Simulation summary

r2SCAN gives La4Ni2GaGe4 (C2/m) a Fermi-level DOS projected onto La 5d orbitals (per eV per La atom) of 0.56, a Fermi-level DOS projected onto La 4f orbitals (per eV per La atom) of 0.078, a Fermi-level DOS projected onto Ni 3d orbitals (per eV per Ni atom) of 0.52, a Fermi-level DOS projected onto Ga 4s orbitals (per eV per Ga atom) of 0.041, a Fermi-level DOS projected onto Ga 4p orbitals (per eV per Ga atom) of 0.38 and a Fermi-level DOS projected onto Ge 4s orbitals (per eV per Ge atom) of 0.019.